Simulation summary

With ωB97X-D3(BJ), we obtain for gaseous WO (name: tungsten monoxide) (remark: a ground state's spin is unsure) a W-O internuclear distance of 1.650 Å.
Calculations on tetrakis(dimethylamido)titanium adsorbed on a full inhibitor layer of aniline (bound by aniline + OH* → C6H6N* + H2O; 2.7 per nm²), less one molecule per cell, on amorphous TiO$_2$ film surface with an areal OH density of 4.1/nm² (slab cell with a surface area of 1.46 nm²) with transition-state theory on HSE06-D3(BJ)//r²SCAN+rVV10 (remark: not checked against measurements; one patch of a glass that a learned potential made; with estimated vibrations) yield a molecular desorption activation energy from the local Arrhenius slope at 250 °C of 1.52 eV, a log10 of the first-order rate constant for molecular desorption in s⁻¹ at 150 °C of 3.2, a log10 of the first-order rate constant for molecular desorption in s⁻¹ at 250 °C of 6.7 and a log10 of the first-order rate constant for molecular desorption in s⁻¹ at 350 °C of 9.0.
Calculations on gaseous Hf(SiMe3)(OMe)3 (name: trimethoxo(trimethylsilyl)hafnium) with B2GP-PLYP-D3(BJ)//ωB97X-D3(BJ) (remark: not checked against measurements; the ion is at best metastable) yield an anion vertical detachment energy of 0.60 eV.
With r²SCAN, we obtain for Al-terminated D023 Al3Zr(110) with a flat, clean surface ((1×1) surface cell) (remark: not checked against measurements) a proportion of electrons scattered into another band on reflection of 0.19.
With HSE06-D3(BJ)//r²SCAN+rVV10, we obtain for the etch step *Hf + *OH + HF(g) + H2O(g) → *Hf-F + H2O(g) + H2O(g) (HF turning OH into H2O, with H2O as the proton's relay) on hydroxylated monoclinic HfO$_2$(-111) (2.3 terminal OH nm⁻², 2.3 bridging OH nm⁻²) (A = 1.31 nm² per surface cell) (remark: not checked against measurements; a better way to the gas may need less; no saddle was found; the barrier from the intact adsorbed state is unknown) a max_(i<j) (E$_j$ − E$_i$) along the reaction path, including desorption of 2.36 eV.
With scalar-relativistic Hartree-Fock, we obtain for a pair of neutral Ru and Pd atoms in vacuum (lowest potential curve found, separated-atom asymptote set to zero) (remark: not checked against measurements) an interatomic potential energy U(r) at r = 0.35 Å of 8120.9 eV, an interatomic potential energy U(r) at r = 0.4 Å of 5565.8 eV, an interatomic potential energy U(r) at r = 0.45 Å of 3956.3 eV, an interatomic potential energy U(r) at r = 0.5 Å of 2910.3 eV, an interatomic potential energy U(r) at r = 0.6 Å of 1663.7 eV and an interatomic potential energy U(r) at r = 0.7 Å of 968.3 eV.
Calculations on gaseous Zr(NHMe)(OMe)3⁺ (doublet, cation of: trimethoxo(methylamido)zirconium) with ωB97X-D3(BJ) yield a Hirshfeld atomic charge of Zr of 0.94 e, a Hirshfeld charge on the methylamido ligand of 0.41 e, a charge on each OCH3 ligand (Hirshfeld) of -0.12 e, a Hirshfeld N$_α$ − N$_β$ for the Zr atom of 0.02, a Hirshfeld spin population on the methylamido ligand of 0.95 and a sum of Hirshfeld atomic spin populations within each methoxy group of 0.
Calculations on the point defect Ni$_{i}$ in zinc-blende indium phosphide with r²SCAN+rVV10 with HSE06 band edges (remark: a lower state may be missing; such peaks were too low in GaN) yield a PL band maximum ħω_max for radiative capture of a CBM electron in charge state +1 of 0.60 eV.
With LAK on r²SCAN geometries, we obtain for a Zn atom (bonded to 4 O; 3.90 Å from the defect) (the higher in coupling of 2 such) at interstitial H (charge -1; as H on metal; nearest metals Zn at 1.6 Å, Zn at 1.7 Å, Zn at 2.4 Å, Zn at 2.6 Å and Zn at 3.1 Å) in amorphous In-Zn-O with In:Zn = 1:5 (remark: such values missed their lab check; a learned potential made the glass; usually not the lowest form at this charge) a ⁶⁷Zn NMR quadrupolar coupling parameter C_Q of -16.8 MHz.
With r²SCAN + SOC + Boltzmann transport with a constant mean free path, we obtain for anti-ThCr2Si2-type BiLa$_2$O$_2$ (at the r2SCAN equilibrium geometry) (remark: the same calculation in r2SCAN missed its lab check; so anisotropic that a polycrystal's value can lie far from the mean; numerically unsure, as it hardly conducts in one direction) a n$_H$(295 K) from the magnitude of the mean Hall coefficient of 0.514 ×10²² cm⁻³.
With r²SCAN+rVV10, we obtain for a surface O atom (bonded to H and 2 Al; donating an H bond to O; 2.6 Å below the adsorbate-free surface's top heavy atom) beside intact adsorbed HfI4 on am-Al$_2$O$_3$ with a surface OH concentration of 7.2 per nm² (θ = 0.90 nm⁻²) (remark: one small patch, and a learned potential made the glass; the surface is metastable, as it has a lower form; a bond of the surface opens) an O-H bond distance of 0.99 Å, a length of the shortest oxygen–aluminum bond of 1.77 Å, a length of the longest oxygen–aluminum bond of 1.79 Å and a H-bond distance between its own H and the accepting O atom of 1.77 Å.
With HSE06 on r²SCAN geometries, we obtain for an O atom (neighbours Zn at 1.98 Å (which has 4 O), Zn at 2.03 Å (5 O), In at 2.21 Å (6 O), In at 2.30 Å (5 O); 2.4 Å from the defect) at interstitial H (charge 0; as H on metal; nearest metals Zn at 1.7 Å, In at 2.3 Å, Zn at 2.4 Å, Zn at 2.6 Å and In at 3.2 Å) in amorphous In-Zn-O with In:Zn = 2:1 (remark: a learned potential made the glass; the structure isn't a minimum in HSE06; this form is never the stable one in HSE06) a s-orbital spin population in the atom's PAW sphere of 0.004 electrons and a p-projected spin density integrated over the atomic PAW sphere of 0.082 electrons.